DFT results

| Crystal | Space group | Method | Average QTAIM charge of Rb [e] | Average QTAIM charge of Tl [e] | Average QTAIM charge of Si [e] | Average QTAIM charge of Se [e] |
|---|---|---|---|---|---|---|
| TlRbSiSe3 | C2/m, #12 | r²SCAN+rVV10 | 0.82 | 0.55 | 2.21 | -1.20 |